Simulation summary

formula; space group; system; functional; remark; result
K₂H₂AlOF₅; Cmcm; Hg_Al, substitution level 1/4; r2SCAN+rVV10; -; "total spin moment per cell 1 μB; largest single-site spin moment (m_max) 0.363 μB"
Ba₂ZrTiO₆; P4mm; Sc_Ti, substitution level 1/4; RS-DDH; doubtful: the k-mesh, or the interpolation on it, may be too coarse; "total spin moment per cell 0.500 μB; largest single-site spin moment (m_max) 0.135 μB"
CsNaPH; P3m1; Mg_Na, substitution level 1/9; PBEsol+D3(BJ); -; "total spin moment per cell 0.926 μB; largest single-site spin moment (m_max) 0.261 μB"
Hg2ZnS3; C2; Ga substituting for Hg, 12.5% Ga; rVV10; doubtful: the moment doesn't fit the electron count, so bands are partly filled on this k-mesh; "total spin moment per cell 0.707 μB; largest single-site spin moment (m_max) 0.121 μB"
NaAgN₂O₄; Fdd2; v_O⁰ (3-fold site), 32-atom host supercell; PBEsol; -; total spin moment per cell 1.999 μB
SrGa2B2O7; Cmcm; neutral Ga vacancy, 48-atom cell; r2SCAN; -; "total spin moment per cell 3 μB; largest single-site spin moment (m_max) 0.728 μB"
chalcopyrite MgSiP₂; I-42d; Ru_Mg, substitution level 1/10; PBEsol+SOC; -; "total spin moment per cell 1.992 μB; largest single-site spin moment (m_max) 0.900 μB; maximum absolute site-resolved orbital moment m_orb 0.021 μB"
Ag₂Cr₃TaS₈; P2/m; v_S⁰ (next to 2 Ag and 3 Cr), 28-atom host supercell; PBEsol; not the ground state; "total spin moment per cell 18 μB; largest single-site spin moment (m_max) 2.714 μB"